DFT results

Cs2Mg3Te4 [Ibam, orthorhombic] | r²SCANh | computed minimum direct energy gap: 3.61 eV | computed electronic band gap Eg with SOC included: 3.46 eV | mass per unit volume: 4.08 g/cm3 | E_compound − E_competing phases: -46 meV per atom